Calculated properties

When a Ga atom (neighbours O at 1.84, 1.92, 1.92 and 2.13 Å; H at 1.70 Å; nearest metal Zn at 3.08 Å; 1.69 Å from the defect) at an O vacancy holding one H (charge 0; as H on metal; the missing O was bonded to 1 In, 1 Ga and 1 Zn; nearest metals Ga at 1.7 Å, Zn at 1.9 Å, In at 2.5 Å, In at 3.7 Å and In at 3.9 Å) in amorphous In-Ga-Zn oxide (In:Ga:Zn = 2:1:1) is calculated with r2SCAN (remark: not checked against measurements; a learned potential made the glass; it may ionize in a larger cell; this method's Ga and In couplings were 30 to 70% too small in two measured radicals; the isotropic part lacks core polarization; this form is never the stable one in HSE06), the isotropic hyperfine coupling a_iso of gallium-69 is 259 MHz, the smallest-magnitude principal value of the ⁶⁹Ga hyperfine tensor is 246 MHz, the ⁶⁹Ga hyperfine principal value (intermediate in magnitude) is 247 MHz and the ⁶⁹Ga hyperfine tensor eigenvalue of greatest magnitude is 283 MHz.